Calculated properties

When a chemically disordered alloy of Ta2O4.833Se0.167 in C2/c is calculated with DFT-r2SCAN, the volume is 12 Å³/atom.

We ran r2SCAN+U+rVV10 on Mn3BrCl7 in P3m1 and found that its volume is 24 Å³/atom.

We ran r2SCAN+rVV10 on La2PbBr2 in P-3m1 and found that its volume is 35 Å³/atom.

When Pt2TeSe3 in C2/m is calculated with r2SCAN+rVV10, the volume is 24 Å³/atom.

We ran r2SCAN+rVV10 on a chemically disordered alloy of Ba3Bi0.5Sb0.5N in P63/mmc and found that its volume is 33 Å³/atom.

We ran DFT-r2SCAN on a chemically disordered alloy of Sn0.738Ge0.262O2 in P42/mnm and found that its volume is 11 Å³/atom.

When PtSr3 in Cmcm is calculated with r2SCAN+rVV10, the volume is 37 Å³/atom.

When Sc6AsS5 in C2/m is calculated with DFT-r2SCAN, the volume is 18 Å³/atom.